Computed values

Within SCAN+rVV10, hexagonal Ta<sub>2</sub>MoN<sub>3</sub> (P-62m) is found to have a DOS near E<sub>F</sub> (about ±0.4 eV) of 0.525 states/eV per atom.
Within SG4, orthorhombic Mg<sub>2</sub>Pd<sub>10</sub>Al<sub>3</sub>Ga (Amm2) is found to have a DOS near E<sub>F</sub> (about ±0.4 eV) of 0.351 states/eV per atom and a mixing energy relative to MgPd<sub>5</sub>Al<sub>2</sub> and MgPd<sub>5</sub>Ga<sub>2</sub> in the I4/mmm structure of -0.619 meV/atom.
cubic Nb (Fd-3m) was studied in GGA-PBEsol, where its DOS near E<sub>F</sub> (about ±0.4 eV) equals 1.025 states/eV per atom.
Within HSE, neutral antisite gallium on the molybdenum sublattice in tetragonal Hf<sub>2</sub>MoGa<sub>5</sub> (I4/mmm) (32-atom host supercell) is found to have a DOS near E<sub>F</sub> (about ±0.4 eV) of 0.326 states/eV per atom.
Neutral antisite palladium on the zirconium sublattice in tetragonal ZrPd<sub>2</sub> (I4/mmm) (27-atom host supercell) was studied in r²SCAN, where its DOS near E<sub>F</sub> (about ±0.4 eV) equals 0.495 states/eV per atom.
monoclinic Ir<sub>3</sub>Se<sub>2</sub>Te<sub>4</sub> (C2/m) was studied in r²SCAN, where its DOS near E<sub>F</sub> (about ±0.4 eV) equals 0.192 states/eV per atom.
Neutral hydrogen at an interstitial site in rhombohedral La<sub>6</sub>Ir<sub>2</sub>PtNi (R3) (30-atom host supercell) was studied in r2SCAN+rVV10, where its DOS near E<sub>F</sub> (about ±0.4 eV) equals 0.710 states/eV per atom.
Within HSE, the neutral platinum vacancy in orthorhombic Fe<sub>2</sub>Pt (Pnma) (24-atom host supercell) is found to have a DOS near E<sub>F</sub> (about ±0.4 eV) of 0.355 states/eV per atom, a spin polarisation of the electronic states near the Fermi level of -33.44 %, a net magnetic moment of the simulation cell (spin only) of 53.35 Bohr magnetons and a largest atomic spin magnetic moment of 3.430 Bohr magnetons.
Within HSE12s, neutral nitrogen at an interstitial site in triclinic Nb<sub>5</sub>Mo<sub>5</sub>Si<sub>6</sub> (P1) (32-atom host supercell) is found to have a DOS near E<sub>F</sub> (about ±0.4 eV) of 0.461 states/eV per atom.
Within HSE06+D3(BJ), a substitutional sodium impurity at the tantalum site (site 2 of 2) in 4Hb-TaS<sub>2</sub> (1 of 12 replaced) is found to have a DOS near E<sub>F</sub> (about ±0.4 eV) of 0.331 states/eV per atom.
Within HSE, Mg substituting for Na (site 1 of 2) in C14 Laves phase Na2Ba (P63/mmc) (1 in 24) is found to have a DOS near E<sub>F</sub> (about ±0.4 eV) of 0.703 states/eV per atom.
A substitutional chlorine impurity at the selenium site (site 1 of 2) in rhombohedral LaIr<sub>4</sub>Se<sub>8</sub> (R-3m) (1 of 16 replaced) was studied in vdW-DF2, where its DOS near E<sub>F</sub> (about ±0.4 eV) equals 0.296 states/eV per atom.